Computed values

VW intermetallic (Pm-3m), 1 + 1 superlattice / PBEsol+DMFT / largest lasting moment of a d shell in the paramagnet 0.087 μB / largest instantaneous moment of a d shell 1.780 μB / mass enhancement of the quasiparticles 1.114
MnCo2Sn intermetallic (P4/mmm) / PBEsol+DMFT / largest lasting moment of a d shell in the paramagnet 3.596 μB / largest instantaneous moment of a d shell 3.736 μB
HfRh2Cu intermetallic (Fm-3m) / PBEsol+DMFT / largest lasting moment of a d shell in the paramagnet 0.068 μB / largest instantaneous moment of a d shell 1.169 μB / mass enhancement of the quasiparticles 1.078
Hf2VS3Se3 (R3) / PBEsol+DMFT / largest lasting moment of a d shell in the paramagnet 1.251 μB / largest instantaneous moment of a d shell 2.026 μB / mass enhancement of the quasiparticles 2.124
V2Ta3 (R-3m) / PBEsol+DMFT / largest lasting moment of a d shell in the paramagnet 0.459 μB / largest instantaneous moment of a d shell 1.900 μB / mass enhancement of the quasiparticles 1.261
ordered CrGeS0.5Te1.5 (R3m) / PBEsol+DMFT / largest lasting moment of a d shell in the paramagnet 4.206 μB / largest instantaneous moment of a d shell 4.307 μB
CoTe5 (cobalt telluride) (P2/m), at 3 GPa / PBEsol+DMFT / largest lasting moment of a d shell in the paramagnet 0.307 μB / largest instantaneous moment of a d shell 1.345 μB / mass enhancement of the quasiparticles 1.252
NbVBr6 (niobium vanadium bromide) (I4/mmm) / PBEsol+DMFT / largest lasting moment of a d shell in the paramagnet 2.889 μB / largest instantaneous moment of a d shell 3.020 μB
Ag4TiTe4 (silver titanium telluride) (I-42m) / PBEsol+DMFT / largest lasting moment of a d shell in the paramagnet 0.027 μB / largest instantaneous moment of a d shell 1.615 μB
TiWB (titanium tungsten boride) (Cmcm) / PBEsol+DMFT / largest lasting moment of a d shell in the paramagnet 0.035 μB / largest instantaneous moment of a d shell 1.559 μB / mass enhancement of the quasiparticles 1.055
L12 VPd3, +2.4% biaxial strain in the (111) plane, other dimensions held / PBEsol+DMFT (remark: not the ground state) / largest lasting moment of a d shell in the paramagnet 1.883 μB / largest instantaneous moment of a d shell 2.529 μB / mass enhancement of the quasiparticles 2.785
Ti2HfGa5 intermetallic (I4mm) / PBEsol+DMFT / largest lasting moment of a d shell in the paramagnet 0.178 μB / largest instantaneous moment of a d shell 1.644 μB / mass enhancement of the quasiparticles 1.138
Ni2Si3 (nickel silicide) (P6_3/mmc) / PBEsol+DMFT / largest lasting moment of a d shell in the paramagnet 0.018 μB / largest instantaneous moment of a d shell 0.969 μB / mass enhancement of the quasiparticles 1.074
ordered MoIn0.5Ga0.5O3 (Pm) / PBEsol+DMFT / largest lasting moment of a d shell in the paramagnet 1.839 μB / largest instantaneous moment of a d shell 2.242 μB
MnAl2Te4 (manganese aluminum telluride) (I-42m) / PBEsol+DMFT / largest lasting moment of a d shell in the paramagnet 4.812 μB / largest instantaneous moment of a d shell 4.833 μB
Mg2Sc2Co (I4/mmm) / PBEsol+DMFT / largest lasting moment of a d shell in the paramagnet 0.495 μB / largest instantaneous moment of a d shell 1.479 μB / mass enhancement of the quasiparticles 1.469
TiNbCoSi2 (titanium niobium cobalt silicide) (I-4m2) / PBEsol+DMFT / largest lasting moment of a d shell in the paramagnet 0.691 μB / largest instantaneous moment of a d shell 1.737 μB / mass enhancement of the quasiparticles 1.626
CrRu2 intermetallic (Cmmm), on the lattice of CrAu2 / PBEsol+DMFT / largest lasting moment of a d shell in the paramagnet 4.372 μB / largest instantaneous moment of a d shell 4.460 μB
ScTiV2P2 (scandium titanium vanadium phosphide) (I4mm) / PBEsol+DMFT / largest lasting moment of a d shell in the paramagnet 0.102 μB / largest instantaneous moment of a d shell 1.802 μB / mass enhancement of the quasiparticles 1.185
Cu2OSe (I-42d) / PBEsol+DMFT / largest lasting moment of a d shell in the paramagnet 0.011 μB / largest instantaneous moment of a d shell 0.401 μB / mass enhancement of the quasiparticles 1.007
Ti4N3 (titanium nitride) (Cmmm) / PBEsol+DMFT / largest lasting moment of a d shell in the paramagnet 0.090 μB / largest instantaneous moment of a d shell 1.514 μB / mass enhancement of the quasiparticles 1.186
Ir3Rh intermetallic (P4/mmm) / PBEsol+DMFT / largest lasting moment of a d shell in the paramagnet 0.092 μB / largest instantaneous moment of a d shell 1.287 μB / mass enhancement of the quasiparticles 1.052
CoPt2Cu intermetallic (Pmmm) / PBEsol+DMFT / largest lasting moment of a d shell in the paramagnet 1.423 μB / largest instantaneous moment of a d shell 1.824 μB / mass enhancement of the quasiparticles 2.578
Ti3Cu4 (I4/mmm) / PBEsol+DMFT / largest lasting moment of a d shell in the paramagnet 0.369 μB / largest instantaneous moment of a d shell 1.698 μB / mass enhancement of the quasiparticles 1.339